DFT results

Task: estimate the DFT (r2SCAN) result for YbRu2SiP in I4mm.
Answer: volume 16 A^3/atom

Task: estimate the r²SCAN+rVV10 result for In<sub>3</sub>IBr<sub>2</sub> in #63.
Answer: E<sub>f</sub> -0.7 eV/atom

Task: estimate the DFT (PBEsol) result for Pd2GaSi in Fm-3m.
Answer: ω<sub>log</sub> 9.5 meV, λ<sub>L</sub> (clean limit) 38 nm, coherence length ξ of the defect-free superconductor 166 nm, spread of SC gap Δ(k) over the FS 52 % and λ × mean-squared phonon energy 142 meV²

When AgI (P63mc) is measured, the density is 5.69 g/cm³ (iodargyrite, measured specific gravity). When AgI (phase not stated) is measured, the cohesive energy is 108.5 kcal/mol (298 K).
Q: What does r²SCAN+rVV10 give for iodargyrite (AgI)?
A: The ρ is 5.63 g/cm3, the energy above the convex hull of competing phases is 22 meV atom⁻¹ and the cohesive energy E<sub>c</sub> is 2.56 eV/atom.